DFT results

According to DFT-HSE06, AgLi2LaP2 (P-3m1) has a CBM effective mass of 0.21 m₀.